First-principles data

formula & space group & case & functional & remark & result \\
\hline
HfZr$_{4}$C$_{2}$P$_{3}$ & R$\bar{3}$m & - & SevenNet-0 (machine-learned potential) & without LO-TO splitting & top optical phonon 432 cm-1 \\
InGa$_{5}$P$_{6}$ & P3m1 & - & SCAN & doubtful: it includes the strain energy of another functional's geometry & energy of formation -0.41 eV/atom \\
MgAu2SiS4 & Pmn21 & - & PBE & - & calculated band gap 1.77 eV \\
W$_{2}$F$_{5}$ & C2/c & using the Cr$_{2}$F$_{5}$ cell parameters & HSE06 & doubtful: a missing or small moment may come from starting with too little spin, or none & calculated band gap 0.00 eV \\
Ti$_{2}$ZrNbGe$_{2}$Si$_{6}$ & C222 & (010)-plane biaxial strain: +1.6% & r2SCAN & doubtful & energy relative to the unstrained cell 6.964 meV/atom \\
MgSnO$_{2}$ & P3m1 & - & LDA & - & volume 14.4 Å³/atom \\
In3GaSe4 & P3m1 & -0.5% uniaxial strain along [0001] & PET-OMAD-S+D3(BJ) (machine-learned potential) & - & lowest optical phonon at the zone centre (negative if imaginary) 22.29 cm⁻¹ \\
Li$_{2}$CuSn & F$\bar{4}$3m & - & PBEsol & - & lowest optical phonon at the zone centre (negative if imaginary) 143.0 cm⁻¹ \\